When Tl2CO3·H2O (C2) is calculated with r²SCAN, the cell volume per atom is 14 Å^3/atom.
When RbTiCuAs2 (I-4m2) is calculated with HSE, the computed bandgap is 1.0 eV.
When Th7B2C3 (P2/m) is calculated with r²SCAN, the magnetization M is 0.0 μ_B/atom.
When CaAl2Se4 (I-4) is calculated with GGA-PBE, the cell volume per atom is 27 Å^3/atom.